Calculated properties

Task: estimate the DFT (r2SCAN) result for the sodium copper phosphide Na2CuP [Cmcm, #63].
Answer: formation energy per atom -0.48 eV atom⁻¹

Q: What does DFT (r2SCAN) give for the barium iridium oxide Ba4Ir2O9 [P-3m1, #164] (remark: the magnetic order is undecided)?
A: The magnetization M is 0.27 μ_B/atom.